Simulation summary

1. Cd3Zn3SeOTe4 [Cm]: DFT (PBEsol) (remark: doubtful: the cell and its end members may not have kept one structure) mixing enthalpy with respect to Cm Cd3Zn3Se2Te4 and Cm Cd3Zn3O2Te4 33.75 meV/atom